{"compound": "CN", "space_group": "#58", "method": "HSE06", "calculated energy band gap [eV]": 5.22}
{"compound": "Zr6PdSb2", "space_group": "#189", "method": "r2SCAN", "phonon-limited resistivity along the most conductive direction at 300 K [micro-ohm cm]": 21.92, "electrical resistivity anisotropy ratio (max/min)": 6.05, "electrical resistivity due to phonon scattering at 77 K, calculated with Ziman's formula and the r2SCAN functional [micro-ohm cm]": 8.29, "r2SCAN phonon-limited TCR at 300 K [% per K]": 0.356, "r2SCAN Drude scattering time τ at 300 K [fs]": 9.6, "plasma energy ħω_p (r2SCAN) [eV]": 3.22}
{"compound": "PdAg2S", "space_group": "Cmcm", "method": "r2SCAN", "ρ_calc [g/cm3]": 8.47, "decomposition energy (negative if stable) [meV per atom]": 38, "cohesion energy [eV atom⁻¹]": 3.39, "D(E_F) [per eV per atom]": 0.10}
{"compound": "CuBe2BS4", "space_group": "#7", "method": "HSE06", "calculated energy band gap [eV]": 3.37}
{"compound": "Ta8Ni8GeSi7", "space_group": "#6", "method": "r2SCAN", "cell volume per atom [Å3/atom]": 13.6}
{"compound": "NaLiZn2Sb2", "space_group": "P-4m2", "method": "HSE06", "calculated direct gap E_g^dir [eV]": 1.17, "calculated band gap including spin-orbit coupling [eV]": 0.81}
{"compound": "KNbS3", "space_group": "#36", "method": "r2SCAN", "ρ_calc [g/cm3]": 2.71, "cohesion energy [eV atom⁻¹]": 4.50}
{"compound": "CsPbBiS3", "space_group": "#156", "method": "r2SCAN+rVV10", "static dielectric constant κ": 47.5}